DFT results

Q: What does PBEsol+DMFT give for geikielite (MgTiO3) [R-3]?
A: The largest lasting magnetic moment of any d shell in the paramagnetic regime is 0.035 μ_B and the maximum equal-time d-shell moment is 1.167 μ_B.

Task: estimate the PBEsol+DMFT result for B2V [R-3m, No. 166] (with the lattice vectors of WB2).
Answer: largest lasting magnetic moment of any d shell in the paramagnetic regime 0.262 μ_B, maximum equal-time d-shell moment 1.805 μ_B and QP mass enhancement 1.291

Q: What does PBEsol+DMFT give for CoGe4Hf2TiV4 [Amm2, No. 38] (under 5 GPa pressure)?
A: The largest lasting magnetic moment of any d shell in the paramagnetic regime is 0.389 μ_B, the maximum equal-time d-shell moment is 1.839 μ_B and the QP mass enhancement is 1.342.

Task: estimate the PBEsol+DMFT result for CuInN2Ti4 [P-6m2, No. 187].
Answer: largest lasting magnetic moment of any d shell in the paramagnetic regime 0.114 μ_B, maximum equal-time d-shell moment 1.561 μ_B and QP mass enhancement 1.171

Task: estimate the PBEsol+DMFT result for OTiY3 [Pm-3m, No. 221] (with the lattice vectors of Y3ZrO).
Answer: largest lasting magnetic moment of any d shell in the paramagnetic regime 1.027 μ_B, maximum equal-time d-shell moment 1.891 μ_B and QP mass enhancement 1.500

Task: estimate the PBEsol+DMFT result for IrNiSn4 [R-3m, No. 166].
Answer: largest lasting magnetic moment of any d shell in the paramagnetic regime 0.040 μ_B, maximum equal-time d-shell moment 0.963 μ_B and QP mass enhancement 1.072

Task: estimate the PBEsol+DMFT result for PtRh [R-3m, No. 166].
Answer: largest lasting magnetic moment of any d shell in the paramagnetic regime 0.196 μ_B, maximum equal-time d-shell moment 1.302 μ_B and QP mass enhancement 1.150

Task: estimate the PBEsol+DMFT result for N2S6V [R3, No. 146] (biaxially strained by +2.25% in the (0001) plane).
Answer: largest lasting magnetic moment of any d shell in the paramagnetic regime 0.108 μ_B, maximum equal-time d-shell moment 1.782 μ_B and QP mass enhancement 1.062

Q: What does PBEsol+DMFT give for Cu2VTe3S [Cm]?
A: The largest lasting magnetic moment of any d shell in the paramagnetic regime is 0.104 μ_B, the maximum equal-time d-shell moment is 1.836 μ_B and the QP mass enhancement is 1.042.

Task: estimate the PBEsol+DMFT result for MoN2 [P-6m2, No. 187] (under 2.5 GPa pressure).
Answer: largest lasting magnetic moment of any d shell in the paramagnetic regime 0.000 μ_B and maximum equal-time d-shell moment 1.663 μ_B

Q: What does PBEsol+DMFT give for Co6HfSc4Ta [I4/mmm, No. 139]?
A: The largest lasting magnetic moment of any d shell in the paramagnetic regime is 0.404 μ_B, the maximum equal-time d-shell moment is 1.467 μ_B and the QP mass enhancement is 1.663.

Task: estimate the PBEsol+DMFT result for PtRh2Zn [Cmmm, No. 65].
Answer: largest lasting magnetic moment of any d shell in the paramagnetic regime 0.102 μ_B, maximum equal-time d-shell moment 1.207 μ_B and QP mass enhancement 1.161

Task: estimate the PBEsol+DMFT result for Co3Ge2Sn [P6/mmm, No. 191].
Answer: largest lasting magnetic moment of any d shell in the paramagnetic regime 0.091 μ_B, maximum equal-time d-shell moment 1.365 μ_B and QP mass enhancement 1.264

Task: estimate the PBEsol+DMFT result for CoNiPdPt [Imma, No. 74].
Answer: largest lasting magnetic moment of any d shell in the paramagnetic regime 1.809 μ_B and maximum equal-time d-shell moment 1.984 μ_B

Task: estimate the PBEsol+DMFT result for Co3N [P6_322, No. 182] (biaxially strained by -1.5% in the (11-20) plane).
Answer: largest lasting magnetic moment of any d shell in the paramagnetic regime 0.489 μ_B, maximum equal-time d-shell moment 1.545 μ_B and QP mass enhancement 1.987

Task: estimate the PBEsol+DMFT result for Co2GaHf [Fm-3m, No. 225] (ε_[111] = -3%, uniaxial).
Answer: largest lasting magnetic moment of any d shell in the paramagnetic regime 0.384 μ_B, maximum equal-time d-shell moment 1.427 μ_B and QP mass enhancement 1.747